At the r2SCAN level, tetragonal IrRhTiGe [I$\bar{4}$m2, #119] shows a maximum ρλ over the transport axes of 71.8 ×10⁻¹⁶ Ω m².
According to r2SCAN, tetragonal Pt$_3$PdLa$_2$Sb$_4$ [P$\bar{4}$m2, #115] has a maximum ρλ over the transport axes of 49.8 ×10⁻¹⁶ Ω m².
At the r2SCAN level, SnHf$_3$C$_2$ MAX phase shows a maximum ρλ over the transport axes of 19.9 ×10⁻¹⁶ Ω m².
According to r2SCAN, LaMg3Ag2 [C2/m] has a maximum ρλ over the transport axes of 22.4 ×10⁻¹⁶ Ω m².
At the r2SCAN level, tetragonal Sr$_5$Ge$_3$F [I4/mcm, #140] shows a maximum ρλ over the transport axes of 108 ×10⁻¹⁶ Ω m² and a current spin polarization of -79 %.
According to r2SCAN, trigonal Fe$_5$MnGe$_3$ [P$\bar{3}$1m, #162] has a maximum ρλ over the transport axes of 18.1 ×10⁻¹⁶ Ω m² and a current spin polarization of 20 %.
According to r2SCAN, monoclinic Al$_3$Ti$_2$Hf$_4$C$_3$ [C2/c, #15] has a maximum ρλ over the transport axes of 63.1 ×10⁻¹⁶ Ω m².
At the r²SCAN+rVV10 level, orthorhombic ytterbium(III) selenide [Fddd, #70] shows a maximum ρλ over the transport axes of 114 ×10⁻¹⁶ Ω m².
According to r2SCAN, LaPdAs2 [Cmcm] has a maximum ρλ over the transport axes of 51.0 ×10⁻¹⁶ Ω m².
According to r2SCAN, La3Pt2Zn4 [C2/m] has a maximum ρλ over the transport axes of 18.7 ×10⁻¹⁶ Ω m².
At the r2SCAN level, orthorhombic InFe$_2$La$_2$ [Immm, #71] shows a maximum ρλ over the transport axes of 43.5 ×10⁻¹⁶ Ω m².
At the r2SCAN level, Ti2Te [Cmcm] shows a maximum ρλ over the transport axes of 19.1 ×10⁻¹⁶ Ω m².
At the r2SCAN level, NdAg2Si2 [I4/mmm] shows a maximum ρλ over the transport axes of 21.3 ×10⁻¹⁶ Ω m².
At the r2SCAN level, orthorhombic Cr$_3$V$_3$B$_8$ [Pmm2, #25] shows a maximum ρλ over the transport axes of 25.1 ×10⁻¹⁶ Ω m².
According to r2SCAN, tetragonal Al$_4$GaAg$_3$La$_2$ [P$\bar{4}$m2, #115] has a maximum ρλ over the transport axes of 26.3 ×10⁻¹⁶ Ω m².
At the r2SCAN level, rhombohedral GaPd$_6$Ba$_2$Sb [R$\bar{3}$m, #166] shows a maximum ρλ over the transport axes of 195 ×10⁻¹⁶ Ω m².
At the r2SCAN level, tetragonal GaNi$_4$La$_2$Sb$_3$ [P$\bar{4}$m2, #115] shows a maximum ρλ over the transport axes of 26.9 ×10⁻¹⁶ Ω m².
According to r2SCAN, tetragonal Rh$_5$TiCa$_2$Si$_2$ [P4/mbm, #127] has a maximum ρλ over the transport axes of 46.8 ×10⁻¹⁶ Ω m².
According to r²SCAN+rVV10, Cu2Se [C2/m] has a maximum ρλ over the transport axes of 104 ×10⁻¹⁶ Ω m².
According to r2SCAN, monoclinic Pd$_3$Ag$_2$O$_8$ [C2/m, #12] has a maximum ρλ over the transport axes of 132 ×10⁻¹⁶ Ω m² and a current spin polarization of -2 %.
At the r2SCAN level, hexagonal Ga$_3$Hf$_5$ [P6$_3$/mcm, #193] shows a maximum ρλ over the transport axes of 30.6 ×10⁻¹⁶ Ω m² and a current spin polarization of -7 %.
According to r2SCAN, rhombohedral SnPd$_6$Sr$_2$As [R$\bar{3}$m, #166] has a maximum ρλ over the transport axes of 35.1 ×10⁻¹⁶ Ω m².
According to r2SCAN, Mo6Ni3IrN2 [P21] has a maximum ρλ over the transport axes of 29.6 ×10⁻¹⁶ Ω m².
At the r2SCAN level, YAl2Sn2 [Cmcm] shows a maximum ρλ over the transport axes of 19.2 ×10⁻¹⁶ Ω m².
At the r2SCAN level, orthorhombic InY [Cmcm, #63] shows a maximum ρλ over the transport axes of 32.1 ×10⁻¹⁶ Ω m² and a current spin polarization of 32 %.
According to r2SCAN, Sc4AuZn3 [P4/mmm] has a maximum ρλ over the transport axes of 17.3 ×10⁻¹⁶ Ω m².
At the r2SCAN level, rhombohedral AuTaTiC [R3m, #160] shows a maximum ρλ over the transport axes of 65.5 ×10⁻¹⁶ Ω m².
At the r2SCAN level, monoclinic Ag$_5$Pd$_2$ [C2/m, #12] shows a maximum ρλ over the transport axes of 14.3 ×10⁻¹⁶ Ω m².
At the r2SCAN level, LaCoRhGa2 [P21/m] shows a maximum ρλ over the transport axes of 36.6 ×10⁻¹⁶ Ω m².
At the r2SCAN level, tetragonal Sc$_3$Y$_2$ [I4/mmm, #139] shows a maximum ρλ over the transport axes of 58.4 ×10⁻¹⁶ Ω m².
According to r2SCAN, rhombohedral Ni$_8$MgY$_3$ [R3m, #160] has a maximum ρλ over the transport axes of 18.6 ×10⁻¹⁶ Ω m².
According to r²SCAN+rVV10, tetragonal Bi$_4$Pd$_3$CaSr$_2$ [P$\bar{4}$m2, #115] has a maximum ρλ over the transport axes of 70.9 ×10⁻¹⁶ Ω m².